First-principles data

1. RuAl (Pm-3m), Co on Al's site, rich limits set by the pure elements or spontaneous vacancies, ignoring other compounds: RPBE on r2SCAN geometries (remark: not checked against measurements) E<sub>sol</sub>(Co), Ru-rich, μ_Co = E<sub>bulk</sub>(Co) 0.66 eV, E<sub>sol</sub>(Co), Al-rich, μ_Co = E<sub>bulk</sub>(Co) 1.93 eV
2. Al(C2H5)2Cp adsorbed on Al/Rh-terminated RhAl(110): optB88-vdW//rev-vdW-DF2 (remark: the same calculation in rev-vdW-DF2 missed its lab check) formation energy (against Al(C2H5)2Cp(g)) -2.34 eV, formation energy with Al(s), CH<sub>4</sub>(g) and H<sub>2</sub>(g) as reference states 6.08 eV
3. RuO4 adsorbed on fluorinated monoclinic HfO2(-111), with 18.3 F per nm², coverage 0.76 per nm², intact: HSE06-D3//r2SCAN+rVV10 (remark: not checked against measurements; the surface is metastable, as it has a lower form; a bond of the surface opens) energy of adsorption, negative when adsorption is favorable -0.75 eV
4. indium(III) phosphide, vacant In site, charge -1, spin 1, about C2v symmetry: r2SCAN on HSE06 geometries (remark: such values missed their lab check; a lower, rearranged state exists; the ground state is unsure; not corrected for spin contamination; values under 150 MHz may be the supercell's) ZFS parameter D (spin-spin only) -933 MHz, magnitude of the zero-field splitting parameter E (spin-spin contribution only) 144 MHz
5. Heusler Ru<sub>2</sub>NbAl, structure optimized with r2SCAN: PBEsol + Boltzmann transport with a constant mean free path (remark: the same calculation in r2SCAN missed its lab check; it has a gap, or nearly one, in some functional, so may be no metal) initial slope dρ_H/dB of the ordinary Hall resistivity at 295 K (negative if electron-like) -15.9 ×10⁻¹⁰ m³/C
6. gas-phase ion-pair formation e⁻ + Sn(NHMe)(NEtMe) → Sn(NEtMe)⁻ + NHMe⁺ (rearranged) + e⁻: r2SCAN-D4//ωB97X-D3(BJ) (remark: not checked against measurements) E<sub>th</sub> (thermochemical, 0 K) 8.12 eV
7. free-standing (110) film of 10 cation layers cut from zinc blende (F-43m) AlN, indices based on a 4.4 × 4.4 × 4.4 Å unit cell, 2×2 supercell, coverage of 3 HF per 54 Å² on each side: r2SCAN+rVV10 (remark: not checked against measurements) layer-resolved ECoN averaged over both slab faces, cation layer 1 from the surface 3.6, layer-resolved ECoN averaged over both slab faces, cation layer 2 from the surface 4.0, layer-resolved ECoN averaged over both slab faces, cation layer 3 from the surface 4.0, layer-resolved ECoN averaged over both slab faces, cation layer 4 from the surface 4.0, layer-resolved ECoN averaged over both slab faces, cation layer 5 from the surface 4.0
8. interstitial C at the coincidence interface of Al3Sc(111) with N-terminated WC-type TaN(0001), most stable site, one solute atom per 0.87 nm², matched at 1:4 surface cells, rotated by 0°, TaN strained by -1.6% and -1.6%: r²SCAN (remark: an idealized interface, with no sites tried inside the TaN) shortest C–Al interatomic distance involving the solute 2.02 Å, shortest C–Sc interatomic distance involving the solute 2.14 Å, shortest C–N interatomic distance involving the solute 2.59 Å, Bader charge of the C solute -3.22 e, Voronoi volume of the C solute 9.0 Å^3